ordered AlSb0.5As0.5 (P-4m2), F substituting for Sb (FSb), atomically ordered alloy | r²SCAN+rVV10 | QTAIM charge of the F atom with the defect in the +2 charge state -0.97 e | QTAIM charge of the F atom with the defect in the 0 charge state -1.00 e